Fe5Ge [P-3m1] was studied in DFT-PBEsol, where its cell length a equals 3.976 Å, its c equals 4.878 Å, its crystal density equals 8.748 g/cc, its average nearest-neighbor distance equals 2.411 Å, its shortest Fe–neighbor distance in the first coordination shell equals 2.397 Å and its distance from iron to the furthest atom in its first coordination sphere equals 2.863 Å.
Within vdW-DF-cx, SrBi2S4 [R-3m] (in the unit cell of CaBi2S4) is found to have a calculated minimum direct band gap of 0.988 eV.
Within DFT (LDA), In4Se5S3 [Cm] (Cm ordered phase, 44% dissimilar pairs) (remark: doubtful: it includes the strain energy of another functional's geometry) is found to have a heat of formation of -0.44 eV/atom.
HfTiS2Se2 [P-3m1] (under biaxial strain of +0.5% in the (0001) plane) was studied in HSE06+D3(BJ) (remark: doubtful), where its calculated minimum direct band gap equals 0.385 eV.